hybrid DFT (HSE06) gives an As atom (bonded to 2 Ga at 2.43 to 2.48 Å and 1 Al at 2.65 Å; 0.0 Å from the defect's centre; 0.5 Å into the GaAs from the interface) at an As dangling bond (backed by two Ga) (charge -1; 0.5 Å into the GaAs from the interface) in a stack of Al2O3 on As-terminated GaAs(001) (remark: one small model of the interface) a ground-state As partial charge from intrinsic atomic orbitals of -0.34 e.